Computed values

| formula | case | method | remark | ΔE_ads for the molecularly adsorbed state (negative = stable) [eV] |
|---|---|---|---|---|
| a-Al₂O₃ (7.2 OH/nm²) | H2 adsorbed on a full inhibitor layer of hexamethyldisilazane (bound by SiMe3(NHSiMe3) + H* → SiC3H9* + SiC3H11N; 2.7 per nm²), cell footprint 1.11 nm² | rev-vdW-DF2//r²SCAN+rVV10 | r2SCAN+rVV10 missed its lab check on layers' densities and losses; one patch of a glass that a learned potential made; the slab has a lower form | -0.05 |
| clean Ru(0001) surface | (cyclopentadienyl)tris(dimethylamido)hafnium adsorbed on a full inhibitor layer of 1,3-dimethylimidazol-2-ylidene (bound by IMe → C5H7N2* + ½ H2; 3.8 per nm²), less one molecule per cell,, cell footprint 1.57 nm² | rev-vdW-DF2//r²SCAN+rVV10 | not checked against measurements | -0.95 |
| clean Cu(111) surface | RuO4 adsorbed on a full inhibitor layer of iodoethane (bound by EtI → C2H5* + I*; 2.7 per nm²), less one molecule per cell,, cell footprint 1.48 nm² | rev-vdW-DF2//r²SCAN+rVV10 | not checked against measurements | -2.74 |
| a-TiO₂ (4.1 OH/nm²) | TiCl4 adsorbed on a full inhibitor layer of butanethiol (bound by BuSH + OH* → C4H9S* + H2O; 2.7 per nm²), less one molecule per cell,, cell footprint 1.46 nm² | HSE06-D3(BJ)//r²SCAN+rVV10 | not checked against measurements; one patch of a glass that a learned potential made | -1.77 |
| TiN(111), with a full layer of O in the places of the next N, and H on one O in three | bis(ethylcyclopentadienyl)ruthenium adsorbed, 0.93 nm² cell | optB88-vdW//r²SCAN+rVV10 | not checked against measurements; crowded by its periodic images | -1.44 |
| clean Mo(110) surface | MoOCl4 adsorbed on a full inhibitor layer of aniline (bound by aniline → C6H6N* + ½ H2; 2.6 per nm²), less one molecule per cell,, cell footprint 1.54 nm² | optB88-vdW//r²SCAN+rVV10 | not checked against measurements | -5.56 |
| model SiOCH: methylated a-SiO₂, 2.8 Si-CH₃ nm⁻², 1.4 OH nm⁻² | (tert-butylimido)tris(dimethylamido)tantalum adsorbed on a full inhibitor layer of (dimethylamino)trimethylsilane (bound by SiMe3(NMe2) + H* → SiC3H9* + C2H7N; 0.7 per nm²), cell footprint 1.45 nm² | optB88-vdW//r²SCAN+rVV10 | not checked against measurements; one patch of a glass that a learned potential made; the slab may have a lower form | -1.29 |
| a-Ta₂O₅ (4.7 OH/nm²) | acetylacetone (enol) adsorbed, cell footprint 1.27 nm² | ωB97M-V//r²SCAN+rVV10 | not checked against measurements; one patch of a glass that a learned potential made; the slab has a lower form | -1.44 |
| amorphous Si3N4 with 4.3 NH2 and 4.3 NH per nm² | CF3C2H4SH adsorbed, 1.16 nm² cell | r²SCAN+rVV10 | not checked against measurements; one patch of a glass that a learned potential made; the slab has a lower form | -0.79 |
| bare W(110) | bis(ethylcyclopentadienyl)ruthenium adsorbed on a full inhibitor layer of bis(dimethylamino)dimethylsilane (bound by SiMe2(NMe2)2 → SiC4H12N* + C2H6N*; 1.3 per nm²), 1.48 nm² cell | optB88-vdW//r²SCAN+rVV10 | not checked against measurements | -0.90 |
| a-HfO₂ (6.7 OH/nm²) | H2O adsorbed on a full inhibitor layer of acetic acid (bound by AcOH + OH* → C2H3O2* + H2O; 6.7 per nm²), cell footprint 1.19 nm² | ωB97M-V//r²SCAN+rVV10 | r2SCAN+rVV10 missed its lab check on layers' densities and losses; one patch of a glass that a learned potential made | -0.60 |
| hydroxylated monoclinic ZrO₂(1̄11) with 4.5 bridging OH nm⁻² | tetrakis(ethylmethylamido)hafnium adsorbed, cell footprint 1.33 nm² | r²SCAN+rVV10 | not checked against measurements; includes a rearrangement of the surface | -2.36 |